Computed values

Q: What does PBEsol give for defect chalcopyrite CdGa2S4 (space group I-4) (at 1.5 GPa)?
A: The bulk modulus is 48 GPa.

Q: What does PET-OMAD-S (machine-learned potential) give for Cu3Au-type Cu$_3$Pd?
A: The shear modulus (Hill average) is 55.69 GPa, the Young's modulus (Hill average) is 150.2 GPa, the highest zone-centre vibration of the computed cell is 244.4 cm⁻¹, the energy of mixing from Pd and Cu in the Fm-3m structure is -96.28 meV/atom, the Poisson's ratio (Hill average) is 0.348 and the longitudinal speed of sound in a polycrystal is 4.866 km/s.